Computed values

formula	space group	case	method	remark	result
Ca$_{4}$In	No. 87	-	r2SCAN	-	atomic volume 37 Å3/atom
AlPbP	P3m1	-	r2SCAN	-	atomic volume 26 Å3/atom
LaAgMg4In	P4/mmm	-	PET-OMAD-S (machine-learned potential)	-	G$_{Hill}$ 27.06 GPa; Young's modulus E in the Hill approximation 67.78 GPa; C11 77.43 GPa; C12 35.71 GPa; C13 27.45 GPa; C33 75.01 GPa
Au$_{2}$Fr$_{2}$SSe	No. 38	-	PET-MAD-S 1.6 (machine-learned potential)	doubtful: it relaxed to a cell whose proportions differ from the given one's by over 8%	enthalpy of mixing ΔH$_{mix}$ from the Cmcm end members FrAuSe and FrAuS 1.232 meV per atom
TaTi$_{2}$W$_{5}$	No. 139	-	r2SCAN+SOC	-	density of electronic states g(E) within roughly 0.2 eV on either side of the Fermi level 1.059 states/eV per atom
In5P2As3	C2	-	SevenNet-0 (machine-learned potential)	without LO-TO splitting	maximum zone-center phonon frequency (no LO-TO splitting) 300 cm^-1
GeNiTa	No. 189	-	PBEsol	-	bulk modulus B$_{0}$ 215 GPa
CaCd$_{2}$S$_{5}$Zn$_{2}$	No. 160	-	PBEsol	-	minimum optical phonon frequency ω$_{min}$ at the Γ point (imaginary modes negative) 11.14 cm^-1
At$_{4}$Cl$_{3}$FMg$_{4}$	No. 121	-	rVV10	-	minimum optical phonon frequency ω$_{min}$ at the Γ point (imaginary modes negative) -105.5 cm^-1
Al$_{2}$Au$_{2}$Se$_{3}$Te	No. 5	P = 4 GPa	HSE06	-	theoretical smallest valence-to-conduction band gap at the same k-point 2.262 eV
Pt3Al	Pm-3m	+1.6% biaxial strain in the (110) plane, other dimensions held	LDA	without LO-TO splitting	maximum zone-center phonon frequency (no LO-TO splitting) 220 cm^-1
InNO$_{2}$Zn$_{2}$	No. 36	-	HSE06	-	minimum optical phonon frequency ω$_{min}$ at the Γ point (imaginary modes negative) 94.23 cm^-1
AgAlZr	No. 187	-	RPA@r2SCAN	-	formation energy per atom -0.3 eV atom⁻¹
AsFe$_{3}$Ni$_{3}$Sb$_{2}$	No. 174	-	r2SCAN+rVV10	not the ground state	net spin moment 0.9 Bohr magnetons per atom
2H-tungsten(IV) selenide	No. 194	+2.25% (0001) biaxial strain	rev-vdW-DF2	-	strain energy E$_{s}$ 13.17 meV per atom; average in-plane stress (tensile positive) 4.646 GPa
GePRu$_{2}$Y	No. 107	-	r2SCAN	-	atomic volume 17 Å3/atom